Computed values

Q: What does TM give for a nanosheet of LaFAt2 (R3m) (3 layers) (remark: doubtful: the result may have an error that comes from the set-up or the analysis)?
A: The ionization energy is 5.7 eV.